Simulation summary

According to r2SCAN, an O atom (neighbours Zn at 1.93 Å (which has 3 O), Zn at 2.04 Å (4 O), Zn at 2.06 Å (5 O), In at 2.09 Å (5 O); 2.81 Å from the defect) at an O vacancy with one H 2.3 Å away (charge 0; as H on metal; the missing O was bonded to 1 In and 3 Zn; the metals nearest to the vacant site are Zn at 1.7 Å, Zn at 1.8 Å, Zn at 1.8 Å, In at 2.3 Å and Ga at 3.6 Å) in amorphous In-Ga-Zn-O (In:Ga:Zn = 1:1:4) (remark: not checked against measurements; a learned potential made the glass; it may ionize in a larger cell; this form is never the stable one in HSE06) has an isotropic ¹⁷O hyperfine coupling of -40.8 MHz, a principal ¹⁷O hyperfine value (smallest in size) of -30.0 MHz, a principal ¹⁷O hyperfine value (middle in size) of -30.1 MHz and a principal ¹⁷O hyperfine value (largest in size) of -62.2 MHz.

At the r2SCAN level, an O atom (neighbours Ga at 1.90 Å (which has 4 O), In at 2.21 Å (5 O), In at 2.21 Å (6 O), In at 2.44 Å (4 O); 3.49 Å from the defect) at an O vacancy holding one H (charge 0; as H on metal; the missing O was bonded to 1 In and 2 Ga; nearest metals Ga at 1.7 Å, In at 2.1 Å, Ga at 2.4 Å, In at 3.0 Å and Ga at 3.6 Å) in amorphous In-Ga-O with In:Ga = 1:2 (remark: not checked against measurements; a learned potential made the glass; it may ionize in a larger cell; this form is never the stable one in HSE06) shows an isotropic ¹⁷O hyperfine coupling of -121 MHz, a principal ¹⁷O hyperfine value (smallest in size) of -106 MHz, a principal ¹⁷O hyperfine value (middle in size) of -107 MHz and a principal ¹⁷O hyperfine value (largest in size) of -149 MHz.